DFT-r2SCAN gives Cu2 Ge1 O3 (Cc) a formation energy of -0.98 eV per atom.
r2SCAN+rVV10 predicts that C2 F6 O6 S2 Zn1 (R3̄) has a formation energy of -1.60 eV per atom.
DFT-r2SCAN gives Ba3 O9 Ru2 Zr1 (P6₃/mmc) a formation energy of -2.57 eV per atom.
r2SCAN+rVV10 gives Ag2MgSiTe4 (I-42m) a formation energy of -0.29 eV per atom.
DFT-r2SCAN gives CdSb2O6 (P-31m) a formation energy of -1.54 eV per atom.
When Dy2O3 (Ia-3) is measured, the formation enthalpy is -1863.1 kJ/mol (298 K). DFT-r2SCAN predicts that C-type Dy₂O₃ has a formation energy of -3.91 eV per atom.
DFT-r2SCAN gives Al1 S5 Sc1 Sr2 (Cmc2₁) a formation energy of -2.10 eV per atom.
DFT-r2SCAN gives As1 Fe2 P3 (Pm) a formation energy of -0.34 eV per atom.
r2SCAN+rVV10 gives As2 Mn1 Sr2 (Ibam) a formation energy of -1.19 eV per atom.
DFT-r2SCAN predicts that Ag1 F7 Ir1 (Pnma) has a formation energy of -1.56 eV per atom.
r2SCAN+U gives Co1 O4 Sn1 Zn1 (Imma) a formation energy of -1.70 eV per atom.
DFT-r2SCAN gives Sr2ZrGeO6 (Fm-3m) a formation energy of -3.05 eV per atom.
DFT-r2SCAN predicts that Ag3GeF7 (Cm) has a formation energy of -1.86 eV per atom.
DFT-r2SCAN predicts that Cl1 Eu1 O3 Se1 (Pnma) has a formation energy of -1.92 eV per atom.
DFT-r2SCAN predicts that La5 O12 Ti2 (C2/m) has a formation energy of -3.52 eV per atom.
In experiments on NbS2 (phase not stated), the formation enthalpy is -356 kJ/mol, or -1.23 eV/atom (298.15 K). r2SCAN+rVV10 predicts that NbS2 (R-3m) has a formation energy of -1.18 eV per atom.
DFT-r2SCAN predicts that MoP2 (Cmc21) has a formation energy of -0.56 eV per atom.
DFT-r2SCAN gives YAgO2 (R-3m) a formation energy of -2.48 eV per atom.
r2SCAN+U predicts that F4 Mn1 V1 (Cmmm) has a formation energy of -2.97 eV per atom.
DFT-r2SCAN predicts that B6 Ba7 Nb1 O18 (R3̄) has a formation energy of -2.99 eV per atom.
DFT-r2SCAN gives Be1 Mg1 O4 Zn2 (I4̄2m) a formation energy of -2.23 eV per atom.
DFT-r2SCAN gives Li2 O6 Te1 Zr1 (R3) a formation energy of -2.30 eV per atom.
r2SCAN+rVV10 predicts that In1 Sb4 Te7 (P3̄m1) has a formation energy of -0.17 eV per atom.
DFT-r2SCAN predicts that O4 Sr2 Zr1 (Pbam) has a formation energy of -3.39 eV per atom.
r2SCAN+U gives Al1 O6 Sb1 V1 (P4₂nm) a formation energy of -2.44 eV per atom.
DFT-r2SCAN gives As1 Ni1 Ta1 (Pnma) a formation energy of -0.45 eV per atom.
DFT-r2SCAN predicts that Ba2 Ca1 O6 Se1 (Fm3̄m) has a formation energy of -2.38 eV per atom.
r2SCAN+U gives Bi1 Ca2 Cr1 O6 (Cmc2₁) a formation energy of -2.44 eV per atom.
DFT-r2SCAN predicts that Na4ReN3 (Cc) has a formation energy of -0.43 eV per atom.
DFT-r2SCAN gives CsZnBP2O8 (P-1) a formation energy of -2.42 eV per atom.
r2SCAN+rVV10 gives Ag3 Cl8 Re1 (C222) a formation energy of -0.75 eV per atom.
r2SCAN+rVV10 predicts that As1 Bi1 O1 Sr4 (I4mm) has a formation energy of -1.81 eV per atom.